Formula, Symmetry, Theory, Result
CsGdTe₂, R-3m, r2SCAN+rVV10, energy above hull 0.0 meV/atom; cohesive energy 4.16 eV/atom; density 5.73 g/cm³; formation energy with spin-orbit coupling -1.640 eV/atom
BaEuI₄, C2/c, r2SCAN+rVV10, "electrons per atom (filled shells, Ba 5p) 6.0; band centre from the valence band top (filled shells, Ba 5p) -14.66 eV; electrons per atom (filled shells, Eu 5d) 1.3; electrons per atom (filled shells, Eu 4f) 7.0; band centre from the valence band top (filled shells, Eu 4f) -0.07 eV; electrons per atom (filled shells, I 5p) 5.5"
SrIn₂Te₂Se₂, Cccm, r2SCAN+rVV10, electron mass (along a) 0.24 m_e; electron mass (along c) 0.82 m_e; electron mass (along b) 3.0 m_e
KHfF₅, Immm, r²SCAN, volume 20.0 Å³ per atom
KTlTcF₆, P-31c, r²SCAN, formation energy -2.56 eV per atom
BaIrSn₃, I4mm, r²SCAN, "electrons per atom (filled shells, Ba 5p) 6.0; band centre from the Fermi level (filled shells, Ba 5p) -13.53 eV; electrons per atom (filled shells, Ir 5d) 8.3; band centre from the Fermi level (filled shells, Ir 5d) -2.47 eV; electrons per atom (filled shells, Sn 5s) 1.5; band centre from the Fermi level (filled shells, Sn 5s) -7.20 eV"
Sc2RhPuO8, Cmmm, r2SCAN+U, nearest neighbours (Rh–O) 1.95 Å; nearest neighbours (Pu–O) 2.03 Å; nearest neighbours (Sc–O) 2.06 Å
Tl₂CeGeS₄, P2/m, r2SCAN+rVV10, "electrons per atom (filled shells, Ge 4s) 1.9; band centre from the valence band top (filled shells, Ge 4s) -6.14 eV; electrons per atom (filled shells, Ge 4p) 1.7; electrons per atom (filled shells, S 3p) 4.5; band centre from the valence band top (filled shells, S 3p) -2.52 eV"